| Formula | Symmetry | Method | Free-carrier plasma frequency [eV] | Fermi-surface rms of the electron group velocity [×10⁶ m/s] | ħω_ln [meV] | λ-weighted rms phonon frequency √⟨ω²⟩ [meV] | Electron-phonon coupling constant λ times mean square phonon energy [meV²] | Phonon energy at which the cumulative electron-phonon coupling λ(ω) reaches half its total [meV] |
|---|---|---|---|---|---|---|---|---|
| CaAuBi intermetallic | #216 | PBEsol+SOC | 1.9 | 0.62 | 9.3 | 12 | 12 | 11 |